## amorphous HfO₂ surface with 6.7 OH groups per nm², band of the O-H stretch of hydrogen-bonded OH bonded to two Hf (the higher in wavenumber of 2 such; one mode per cell), cell area 1.2 nm²
DFT (PBEsol) results
remark: one small patch, and a learned potential made the glass
mean bond distance of the stretching bonds: 0.994 Å

## amorphous multicomponent oxide with In, Ga and Zn cations in a mole ratio of 1:3:2, Zn atom (bonded to 5 O; to 4 O without the defect; 3.33 Å from the defect) at an O vacancy (charge 0; the missing O was bonded to 3 Ga; nearest metals Ga at 1.4 Å, Ga at 1.6 Å, Ga at 3.3 Å, Zn at 3.3 Å and Zn at 3.3 Å)
r2SCAN meta-GGA results
remark: not checked against measurements; a learned potential made the glass; with the core hole its sign may differ
initial-state zinc 1s core-electron binding energy minus its mean value in the film without defects: 0.07 eV
initial-state chemical shift of the Zn 1s XPS binding energy from the same atom's defect-free value: 0.13 eV